Simulation summary

Q: What does r2SCAN meta-GGA give for Ba6Sc2Al4O15 [P2/c]?
A: The formation energy is -3.3 eV/atom.

Q: What does HSE06 hybrid DFT give for 3R-AgFeO2?
A: The formation energy is -1.1 eV/atom.

Q: What does r2SCAN meta-GGA give for YMn7O12 [Im-3]?
A: The formation energy is -2.3 eV/atom.

Task: estimate the r2SCANh result for Be7Cd8ZnSi16As32 [I-4].
Answer: formation energy -0.2 eV/atom

Task: estimate the HSE06 hybrid DFT result for LuAg16Ga7B8Se32 [I-4].
Answer: formation energy -0.4 eV/atom

Task: estimate the r2SCAN meta-GGA result for SrGa2O4 [P2_1].
Answer: formation energy -2.5 eV/atom

Q: What does r2SCAN meta-GGA give for Rh2Si [I4/mcm]?
A: The formation energy is -0.6 eV/atom.

Task: estimate the r2SCAN meta-GGA result for BaPb3Bi [R3m].
Answer: formation energy -0.4 eV/atom

Task: estimate the r2SCAN+rVV10 result for cubic Lu2Ge2O7.
Answer: formation energy -2.9 eV/atom

Q: What does r2SCAN meta-GGA give for Na2TiTeO6 [R3]?
A: The formation energy is -2.1 eV/atom.

Task: estimate the r2SCAN+rVV10 result for GdZnAl [P6_3/mmc].
Answer: formation energy -0.5 eV/atom

Task: estimate the r2SCANh result for ordered Sc2W0.125Mo0.875O6 [Fmmm].
Answer: formation energy -3.1 eV/atom

Task: estimate the HSE06+D3 result for ordered Mg0.25Cd0.75Se [P-43m].
Answer: formation energy -0.9 eV/atom

Task: estimate the r2SCAN meta-GGA result for Zr2TaSi2 [P4/mbm].
Answer: formation energy -0.9 eV/atom

Q: What does r2SCAN meta-GGA give for Ca24Ru5VO36 [P-3]?
A: The formation energy is -2.8 eV/atom.

Task: estimate the r2SCAN meta-GGA result for Hf3Ru3SiP2 [P-62m].
Answer: formation energy -1.1 eV/atom